Compound	Symmetry	System	Method	Remark	Bulk elastic modulus [GPa]
Al₃MoC₄	R-3m	-	r2SCAN	-	230
VCuTe₂	P2₁/m	-	PET-OMat-S (machine-learned potential)	-	48
L21 MnIr₂Ga	-	-	PBEsol	-	257
LiHfPd₂	Fm-3m	in the unit cell of MgHfPd₂	HSE06	-	92
In₂Sc₃GaN₆	Pm	-	MACE-MPA-0+D3(BJ) (machine-learned potential)	-	192
Ta₂CrGe₃C₆	P3m1	-	r2SCAN	-	181
LiLuNiSi	F-43m	-	MACE-MPA-0 (machine-learned potential)	-	120
WO2	Fm-3m	-	PBEsol	-	328
V₇Ni	Im-3m	-	BEEF-vdW	-	188
Ni₃Al₅	Cmmm	-	SevenNet-0 (machine-learned potential)	-	142
NaCaClBr₂	Cmcm	-	PBEsol	-	23
Ba3Ga4Sn2	C2/m	-	SevenNet-l3i5 (machine-learned potential)	-	35
YSc₂InN₄	Cm	-	r2SCAN	-	188
FeGe₂C₆P₆	P-31m	-	rVV10	-	29
In₂Al₅P₃Sb₄	R3m	-	PET-OMat-S (machine-learned potential)	-	52
Mg5FeNi2O8	P4/mmm	-	r2SCAN	not the ground state	181
ErAuAg	I4mm	-	MACE-MPA-0 (machine-learned potential)	-	90
Mg3Zn3Se4Te2	P3m1	on the lattice of Mg3Cd3Se4Te2	PET-OMAD-S+D3(BJ) (machine-learned potential)	-	32
CaCoNiGe₂	I-4m2	-	PET-OMat-S (machine-learned potential)	-	86
VCr2MgB4	Pmmm	-	r2SCAN	-	198
Hf₂GeSiO₈	I-4	-	SevenNet-0 (machine-learned potential)	-	226
V₂Fe	I4/mmm	-	PET-OMat-S (machine-learned potential)	-	198
Pt3AgCu2Al2	Pmmm	-	EAM (force field)	doubtful: it relaxed to a cell whose proportions differ from the given one's by over 8%	178
HfSi₃C₄	P-43m	Imm2-ordered, unlike-pair fraction 50%	GFN1-xTB (tight binding)	-	174
Ge₆SnSSe₆	R3m	-	PBEsol	doubtful: it relaxed to a cell whose proportions differ from the given one's by over 8%	49
Ga₃Al₃P₄N₂	P3m1	-	PBEsol	-	103
Cd₆STe₅	C2/m	-	MACE-MPA-0 (machine-learned potential)	-	24
InTi₄NiSe₈	F-43m	in the unit cell of InCr₄NiSe₈	PET-OMat-S (machine-learned potential)	-	83
FrAgCu2S2	C2/m	-	PBEsol	-	17
Mn₂Cd₅Ga	Pbam	in the unit cell of Mn₂Zn₅Ga	PET-OMat-S (machine-learned potential)	-	292
Ir2CoAl4	P4/mmm	on the lattice of Cu2CoAl4	MACE-MPA-0 (machine-learned potential)	-	232
CrSbO4	Cmmm	-	PBEsol	-	217